Computed values

O_i in a-InGaZnO$_{4}$, charge -2, as an oxide ion, with O bonded to Ga at 1.90 Å, Zn at 1.92 Å, Zn at 2.12 Å, Zn at 2.16 Å by r²SCAN (remark: a learned potential made the glass) -> maximum harmonic wavenumber ν̃_max of the defect atoms, host held fixed 587 1/cm, net charge on that O (Bader partitioning) -1.29 e
alpha-quartz SiO$_{2}$, (C$_{\mathrm{Si}}$ + V$_{\mathrm{O}}$) complex, charge +1, spin 1/2, about C1 symmetry, nucleus: O with 2 Si at 1.62 Å, 1.62 Å from the atom with the most spin, the lower in isotropic coupling's size of 2 such by PBEsol on HSE06 geometries (remark: this charge is never the stable one) -> isotropic ¹⁷O HFCC -88.9 MHz, electron–nuclear dipolar coupling constant T for ¹⁷O (A∥ = A$_{iso}$ + 2T) -7.18 MHz, quadrupolar coupling constant χ of oxygen-17 -5.20 MHz, Voronoi spin population of the atom 0.055 electrons